Simulation summary

r2SCAN meta-GGA gives WMn2Zn (space group P4/mmm) (remark: doubtful; without LO-TO splitting) a highest-frequency Γ mode without LO–TO splitting of 222 cm-1.
PET-MAD-S 1.6+D3(BJ) (machine-learned potential) predicts that SbCl5 (space group P21/c) (remark: without LO-TO splitting) has a highest-frequency Γ mode without LO–TO splitting of 391 cm-1.
PET-OMat-S (machine-learned potential) gives Cu4ZnGa3 (space group R-3m) (remark: without LO-TO splitting) a highest-frequency Γ mode without LO–TO splitting of 182 cm-1.
PET-OMAD-S (machine-learned potential) predicts that MgCd8 (space group I4/mmm) (remark: without LO-TO splitting) has a highest-frequency Γ mode without LO–TO splitting of 192 cm-1.